Calculated properties

LDA run on α-sodium cobalt oxide (remark: doubtful: it includes the strain energy of another functional's geometry) finished: formation enthalpy = -1.64 eV/atom
PBEsol run on Sn4ZrHf3Te16, 2D sheet (remark: doubtful: it includes the strain energy of another functional's geometry) finished: formation enthalpy = -0.37 eV/atom
LDA run on InSc2N3 (space group Amm2) (remark: doubtful: it includes the strain energy of another functional's geometry) finished: formation enthalpy = -1.49 eV/atom
PET-OMAD-S (machine-learned potential) run on Re3N (space group P-6m2) finished: formation enthalpy = -0.13 eV/atom
PBE run on Ga2Al4NP2As3 (space group Cm) (remark: doubtful: it includes the strain energy of another functional's geometry) finished: formation enthalpy = -0.42 eV/atom
PBEsol run on Hg2ZnMg3O6 (space group C2) finished: formation enthalpy = -1.63 eV/atom
PBEsol run on Al3In5P2Sb6 (space group Pm) finished: formation enthalpy = -0.11 eV/atom
MS2 run on α-gallium trifluoride (remark: doubtful: it includes the strain energy of another functional's geometry) finished: formation enthalpy = -2.50 eV/atom [lab value: formation enthalpy -3.0134 eV/atom (hexagonal)]